Simulation summary

Formula; System; Functional; Remark; Result
amorphous SiO2 film surface with an areal OH density of 4.1/nm²; "tricarbonyl(2,3-dimethylbutadiene)ruthenium adsorbed on a full inhibitor layer of butylphosphonic acid (bound by BuPO3H2 + OH* → PC4H10O3* + H2O; 3.4 per nm²), 1.45 nm² surface unit cell"; optB88-vdW//r2SCAN+rVV10; "not checked against measurements; one patch of a glass that a learned potential made; the slab has a lower form"; adsorption energy for molecular (undissociated) adsorption, negative if favorable -1.00 eV
Si; Pt_Si, charge -1, spin 1/2, about C1 symmetry, nucleus: Si with 4 Si at 2.34 to 2.36 Å, 3.86 Å from the atom with the most spin; hybrid DFT (HSE06); "not the lowest state that a search found; the ground state is unsure"; "N↑ − N↓ in the atom's Voronoi cell 0.043 electrons; atomic s spin population ρs (PAW sphere) 0.004 electrons; spin-up minus spin-down p occupation in the atom's PAW sphere 0.010 electrons; atomic d spin population ρd (PAW sphere) 0.003 electrons"
HF-mediated Ge–O bond scission in the GeO2 model cluster Ge(OGeH3)(OH)2-OGeH3 in water; 3 added explicit waters, c(etchant) = 1 mol/L, along the associative path; LC-ωPBE-D3(BJ)/SMD//B3LYP-D4; this method missed its lab check; G_rel of the product complex (25 °C, reference: infinitely separated reactants) 15.7 kJ mol⁻¹
conversion of adsorbed CH3CH and adsorbed oxygen into adsorbed CH2CH and adsorbed OH on Ru(10-15); -; rev-vdW-DF2; -; "stretched C-H bond length in the TS geometry (bond breaking) 1.50 Å; H-O bond length in the transition state (forming bond) 1.27 Å; TS imaginary mode frequency with a frozen slab (absolute value) 1435 cm^-1; q_ads(TS), net Bader charge -0.98 e; zero-point vibrational energy correction to the forward reaction barrier -0.11 eV"
bilayer WS2 on monolayer MoS2 with the stacking sequence AbA/BaB/AbA; anion positions in capital letters, lowest plane first, strained to remove the lattice mismatch; rev-vdW-DF2 with spin-orbit coupling; not checked against measurements; "layer 2 contribution to the CBM (layers counted from the bottom) 0.00 %; layer 3 contribution to the CBM (layers counted from the bottom) 0.00 %"
the gas-phase dissociative ionization e⁻ + V(CF3)Cl3 → V(CF3)Cl2 + Cl⁺ + 2 e⁻; -; B2GP-PLYP-D3(BJ)//ωB97X-D3(BJ); not checked against measurements; thermochemical threshold Eth(0 K) 16.45 eV
isolated neutral Hg–Hg atom pair; collision: head-on, energy: CM frame, electronic state: lowest found; scalar-relativistic ωB97M-V; not checked against measurements; "closest-approach distance at 1 eV 2.450 Å; closest-approach distance at 3 eV 2.188 Å; closest-approach distance at 10 eV 1.896 Å; closest-approach distance at 30 eV 1.629 Å; closest-approach distance at 100 eV 1.330 Å; closest-approach distance at 300 eV 1.065 Å"
pair of neutral O and V atoms in vacuum; lowest potential curve found, separated-atom asymptote set to zero; scalar-relativistic LDA; not checked against measurements; "two-body interaction energy at 0.9 Å separation 30.88 eV; two-body interaction energy at 1 Å separation 14.35 eV; two-body interaction energy at 1.1 Å separation 4.262 eV; two-body interaction energy at 1.2 Å separation -2.002 eV; two-body interaction energy at 1.3 Å separation -5.712 eV; two-body interaction energy at 1.4 Å separation -7.677 eV"
the gas-phase oxidative addition Pt(CH3)2 + CH3OH → PtH(CH3O)(CH3)2; -; ωB97X-D3(BJ); -; q_Hirshfeld(Pt) in the product 0.46 e
reaction Mo(C6H6)2* → Mo(cyclo[CCHCHCHCHCH])(C6H6)* + H* on Mo(110) precovered with 11.4 O per nm²; 1.75 nm² surface supercell; r2SCAN+rVV10//rev-vdW-DF2; "the same calculation in rev-vdW-DF2 missed its lab check on clean surfaces' barriers; the layer rearranges into a higher form than its reference, and a lower one may exist; the layer has a lower arrangement that the search missed; the barrier may be too high, as the path starts above the reactants' lowest state"; reverse barrier referenced to the products adsorbed separately 2.88 eV
amorphous HfO2 with 6.7 OH per nm²; "reaction C5H13O2Si* + H2O → C5H14O3Si + H* at a full inhibitor layer of trimethoxy(propyl)silane (bound by Si(nPr)(OMe)3 + H* → SiC5H13O2* + CH4O; 2.5 per nm²), 1.19 nm² cell, gas at 10 Pa"; transition-state theory on r2SCAN+rVV10; "this method missed its lab check on layers' densities and losses; a higher saddle may lie on the way; one patch of a glass that a learned potential made; with estimated vibrations"; "log10 A (s⁻¹), reaction from the adsorbed state, 250 °C 11.9; log10[k(250 °C)/s⁻¹] for the adsorbed precursor state reacting -1.2"
native tungsten oxide, modeled as amorphous WO3 with 4.1 OH groups per nm², relative to amorphous HfO2 with 6.7 OH groups per nm²; "initial uptake of MoO2Cl2 after the inhibitor butanethiol (100 Pa; a full layer wherever it stays), 10 Pa precursor partial pressure"; transition-state theory on r2SCAN+rVV10 (no better than guessing on published processes); "this method missed its lab check on sticking probabilities; first steps on ideal surfaces, not a film's selectivity; one patch of a glass that a learned potential made; the limits are for a further step that takes 1 s or no time; this approach missed its lab check on selectivity; uptake on oxidised W is rough"; "lower limit of the base-10 logarithm of the rate of uptake on oxidised W relative to that on HfO2 at 250 °C -2.2; upper bound of the log10 uptake-rate ratio of oxidised W to HfO2 at 250 °C 3.0"
(122)-twin boundary in the C54 form of TiSi2; axes ordered a < b < c; DFT (PBEsol); not checked against measurements; work of separation of the interface 3.06 J/m^2
elementary step SiH2F* + * → SiH2* + F* on tetragonal WSi2(112) with Si termination; -; r2SCAN+rVV10//rev-vdW-DF2; the same calculation in rev-vdW-DF2 missed its lab check; intrinsic activation energy of the surface step, from the adsorbed reactant 0.77 eV
wurtzite AlN with 16.7% Zn and 16.7% Ti on the cation sublattice; (0001) film, +2% biaxial strain, one Al32Zn8Ti8N48 SQS; DFT (r2SCAN); the same calculation in r2SCAN+rVV10 missed its lab check; "ion-clamped dielectric constant perpendicular to c 5.31; out-of-plane optical dielectric constant (parallel to c) 5.62"
non-crystalline InGaZnO4; "H atom (of a hydroxyl; nearest O at 0.995 and 1.73 Å; its O has Ga at 1.87 Å (which has 5 O), In at 2.09 Å (6 O)) at an O vacancy holding two H (charge +2; as one H on metal and a hydroxyl; the missing O was bonded to 2 In, 1 Ga and 1 Zn; nearest metals In at 2.0 Å, Zn at 2.1 Å, Ga at 2.3 Å, In at 2.8 Å and Zn at 3.2 Å)"; DFT (r2SCAN); "such values missed their lab check, which had only other elements; a learned potential made the glass"; "²H quadrupole coupling constant C_Q 0.203 MHz; EFG asymmetry parameter η 0.12"
gas-phase abstraction pathway from Zn(CH3)2 + CH3 to Zn(CH2)(CH3) + CH4; -; transition-state theory with Eckart tunneling on ωB97M-V//ωB97X-D3(BJ); -; "log10 k at 100 °C (high-pressure limit, k in cm³ molecule⁻¹ s⁻¹) -18.8; log10 k at 200 °C (high-pressure limit, k in cm³ molecule⁻¹ s⁻¹) -17.6; log10 k at 300 °C (high-pressure limit, k in cm³ molecule⁻¹ s⁻¹) -16.7; log10 k at 400 °C (high-pressure limit, k in cm³ molecule⁻¹ s⁻¹) -16.0"
non-crystalline In2O3; "O atom (bonded to 3 In; 3.21 Å from the defect) at an O vacancy (charge +2; the missing O was bonded to 4 In; nearest metals In at 2.1 Å, In at 2.2 Å, In at 2.9 Å, In at 3.0 Å and In at 3.9 Å)"; LAK on r2SCAN geometries; "such values missed their lab check; a learned potential made the glass"; ¹⁷O C_Q 5.11 MHz
gaseous IrO(OH)⁻; anion of: hydroxooxoiridium; ωB97M-V//ωB97X-D3(BJ); -; spin multiplicity of the lowest electronic state 2
C2* → 2 C* on the Rh(211) surface; -; optB88-vdW//rev-vdW-DF2; the same calculation in rev-vdW-DF2 missed its lab check; intrinsic activation energy of the surface step, from the adsorbed reactant 1.48 eV
layered hexagonal GaN, held flat; epitaxially strained to the (0001) plane of the wurtzite phase at -1% biaxial strain; DFT (PBEsol); not checked against measurements; energy above the wurtzite film 612.7 meV per formula unit
adsorbate-free Co (0001) facet; "Si atom (in Cl2Si; bonded to 2 Cl, and to 3 Co of the surface) of reacted Si2Cl6 (split into Cl3Si2 (on Co) and 3 × Cl (on Co)), surface coverage 1.19 nm⁻²"; RPBE ΔSCF on r2SCAN+rVV10 geometries; "its lab check passed, but had no case like this; other products may be lower"; Si 2p3/2 core-electron binding energy (CEBE) from EF on a scale anchored to one measured line 100.66 eV
3-layer stack of GaSe in AbbA CaaC AccA stacking; stacking written from the bottom layer up, anion sites capitalized; DFT (LDA); "not checked against measurements; the LDA lacks long-range dispersion"; interlayer binding energy per interface 8.85 meV Å⁻²
aqueous cleavage of the Si-O bond of SiF2-O in the ring SiF2O(SiH2O)4 (a cluster model of SiO2) by water; extra explicit H2O: 3, medium: pure water, mechanism: associative; LC-ωPBE-D3(BJ)/SMD//B3LYP-D4; this method missed its lab check; "G(reactant complex) − G(separated reactants) at 25 °C 23.4 kJ mol⁻¹; G_rel of the 1st TS (forming Si–O bond, 25 °C, zero at separated reactants) 38.7 kJ mol⁻¹; free energy of intermediate 1 (adduct) at 25 °C with respect to the separated reactants 18.9 kJ mol⁻¹; second-intermediate free energy referenced to the free reactants (adduct, 25 °C) 30.5 kJ mol⁻¹; relative free energy ΔG of the adduct INT3 at 25 °C with the separated reactants as reference 37.0 kJ mol⁻¹; G_rel of the product complex (25 °C, reference: infinitely separated reactants) 25.5 kJ mol⁻¹"